{"formula": "a-InGaZnO (In:Ga:Zn = 1:1:4)", "case": "H atom (neighbours Zn at 1.78 Å (which has 4 O), Zn at 1.79 Å (3 O); nearest O at 2.38 and 2.42 Å) with the most spin in its sphere at interstitial H (charge 0; as H on metal; nearest metals Zn at 1.8 Å, Zn at 1.8 Å, Ga at 3.1 Å, In at 3.1 Å and Zn at 3.2 Å)", "xc": "HSE06 on r2SCAN geometries", "remark": "a learned potential made the glass; the structure isn't a minimum in HSE06; this form is never the stable one in HSE06", "integrated s spin density within the atom's PAW sphere [electrons]": 0.207}
{"formula": "C", "sg": "Fd-3m", "case": "point defect B_C, 1 × 10²⁰ cm⁻³ neutral defects, each with 1 unpaired spin", "xc": "r2SCAN + T-matrix and Boltzmann transport", "remark": "this method missed its lab check; leaves out scattering by the defect's spin or reorientation; the change in the bonds probably reaches beyond the atoms calculated; rough, as its electronic state depends on the k-points; the force constants are rough; sensitive to a small gap between the defect's levels", "lattice thermal conductivity reduction at 300 K [%]": 45, "300 K thermal resistivity rise due to defects [m K/kW]": 0.34}
{"formula": "La-doped HfO2/SiO2/Si(001)", "case": "O atom (bonded to 1 Si at 1.61 Å and 2 Hf at 2.10 to 2.55 Å; 1.0 Å into the amorphous HfO2 from the SiO2/HfO2 interface nearest the channel's upper face) in a stack", "xc": "HSE06 hybrid DFT", "remark": "one small model of the interface", "ground-state IAO charge of O [e]": -0.89}
{"formula": "amorphous In-Ga-O with In:Ga = 1:2", "case": "O atom (bonded to 1 In and 2 Ga; 3.90 Å from the defect) at an O vacancy holding one H (charge -1; as H on metal; the missing O was bonded to 2 In and 1 Ga; nearest metals Ga at 1.5 Å, In at 2.0 Å, In at 2.4 Å, Ga at 3.0 Å and Ga at 3.4 Å)", "xc": "LAK on r2SCAN geometries", "remark": "such values missed their lab check; a learned potential made the glass; metals trap two of the electrons, and in HSE06 such forms are almost never as stable as charge +1", "¹⁷O NMR quadrupolar coupling parameter C_Q [MHz]": 4.75}
{"formula": "SiH3(NiPr2) adsorbed on fluorinated α-Al2O3(0001), with 15.3 bridging F per nm²", "case": "coverage 0.73 per nm², intact", "xc": "rev-vdW-DF2//r2SCAN+rVV10", "remark": "not checked against measurements", "energy of adsorption, negative when adsorption is favorable [eV]": -0.39}
{"formula": "a free-standing (011) film of 8 cation layers cut from monoclinic (P21/c) ZrO2", "case": "with 5 H2O taken up on each face per 38 Å² cell", "xc": "r2SCAN+rVV10", "remark": "not checked against measurements; some molecules are loosely bound and turn easily; sensitive to the arrangement of H", "magnitude of the vacuum-level offset between the two faces [eV]": 0.00, "shift in bulk-based ionization potential from the bare-slab value (averaged over both surfaces) [eV]": -0.43}
{"formula": "model 2 of the SiO2/Si3N4 interface", "case": "N atom (bonded to 1 H at 1.02 Å, 1 N at 1.70 Å and 2 Si at 1.75 Å; 1.7 Å from the defect's centre; 2.2 Å into the amorphous Si3N4 from the interface) at an N dangling bond (backed by two Si) (charge +1; 1.1 Å into the amorphous Si3N4 from the interface) in a stack", "xc": "HSE06 hybrid DFT", "remark": "one small model of the interface", "ground-state IAO charge of N [e]": -0.67}
{"formula": "calcium-doped ZrO2 in the polar Pca2_1 phase, Ca on 3.12% of cation sites with compensating V_O on 1.56% of O sites", "case": "εxx = εyy = -1% referred to the polar phase's (001) plane, this phase's own lowest-energy orientation, one SQS realization, Zr31CaO63", "xc": "r2SCAN+rVV10", "average volume per cation [Å³]": 33.61, "mean biaxial stress (tension positive) [GPa]": -4.6}
{"formula": "HfO2:Zr in the polar orthorhombic phase at 50% cation substitution, the dopants filling adjacent (010) cation planes in turn", "case": "Hf16Zr16O64 simulation cell under stress-free conditions, homogeneous 180° switching through the Pbcm structure with oxygen crossing the metal-atom planes", "xc": "DFT (PBEsol)", "remark": "not checked against measurements", "barrier height for polarization switching [meV per formula unit]": 153.4, "energy of the switched state relative to the initial state, with the dopant sites unchanged [meV per formula unit]": 0.0, "spontaneous polarisation along c, taken as half the switched charge [μC cm⁻²]": 67.1}
{"formula": "pristine W(110)", "case": "reaction [S]* + Mo(MeCp)(CO)2(NO) → [S]Mo(MeCp)(CO)(NO)* + CO (Mo(MeCp)(CO)2(NO) = dicarbonyl(methylcyclopentadienyl)(nitrosyl)molybdenum) at a full inhibitor layer of butanethiol (bound by BuSH → C4H9* + S* + ½ H2; 2.7 per nm²), supercell area 1.48 nm², p_gas = 10 Pa", "xc": "transition-state theory on r2SCAN+rVV10", "remark": "not checked against measurements; with estimated vibrations", "log10 of the frequency factor for reaction of the adsorbed molecule in s⁻¹ at 250 °C": 8.9, "log10[k(250 °C)/s⁻¹] for the adsorbed precursor state reacting": -6.7}
{"formula": "amorphous form of InGaZnO4", "case": "O atom (bonded to 2 Ga and 2 Zn; 3.32 Å from the defect) at interstitial H (charge -1; as H on metal; nearest metals Ga at 1.6 Å, In at 2.5 Å, In at 2.8 Å, In at 3.1 Å and Ga at 3.2 Å)", "xc": "LAK on r2SCAN geometries", "remark": "such values missed their lab check; a learned potential made the glass; usually not the lowest form at this charge", "¹⁷O NMR quadrupolar coupling parameter C_Q [MHz]": -3.33}
{"formula": "Ge-doped polar orthorhombic (Pca2_1) ZrO2 with Ge on 6.25% of the cation sites and uncompensated vacancies on 1.56% of the O sites", "case": "fully relaxed at zero stress, one Zr30Ge2O63 special quasirandom structure, uniform switching path that exchanges the polar and spacer layers", "xc": "DFT-LDA", "remark": "not checked against measurements", "barrier height for polarization switching [meV per formula unit]": 30.8, "energy of the switched state relative to the initial state, with the dopant sites unchanged [meV per formula unit]": 21.1, "spontaneous polarisation along c, taken as half the switched charge [μC cm⁻²]": 47.6}
{"formula": "Rh(C2H4)2(acac) adsorbed on Rh(111) precovered with 15.9 Si per nm²", "case": "1.57 nm² cell, acac: acetylacetonate", "xc": "RPBE//rev-vdW-DF2", "remark": "the same calculation in rev-vdW-DF2 missed its lab check on clean surfaces", "Ead (negative = bound) [eV]": 0.50}
{"formula": "dissociation of SiBr2Cl2* into SiBr2Cl* and Cl* on Si-terminated hexagonal MoSi2(10-11)", "xc": "harmonic transition-state theory on r2SCAN+rVV10//rev-vdW-DF2", "remark": "the same calculation in rev-vdW-DF2 missed its lab check on barriers", "log10 of the forward rate coefficient in s⁻¹ at 200 °C": 3.2, "log10 of the forward rate coefficient in s⁻¹ at 300 °C": 4.8, "log10 of the forward rate coefficient in s⁻¹ at 400 °C": 5.9, "log10 of the fraction of gas-phase collisions with the surface that lead to reaction at 300 °C": -8.1}
{"formula": "O_Se–V_Se complex with the vacancy across the layer in free-standing monolayer 2H-WSe2", "xc": "rev-vdW-DF2", "lowest-energy charge state for a mid-gap Fermi level [e]": 0.00}
{"formula": "gas-phase reaction Sn(dmamp)2 → Sn(dmamp) + dmamp", "case": "dmamp: 1-dimethylamino-2-methyl-2-propoxo", "xc": "ωB97M-V//PBE0-D3(BJ)", "remark": "not checked against measurements", "reaction enthalpy for bond cleavage at 298 K [kJ mol⁻¹]": 395.8, "reaction free energy at 298 K and 1 bar [kJ mol⁻¹]": 328, "reaction free energy at 500 K and 1 bar [kJ mol⁻¹]": 279, "reaction free energy at 700 K and 1 bar [kJ mol⁻¹]": 231}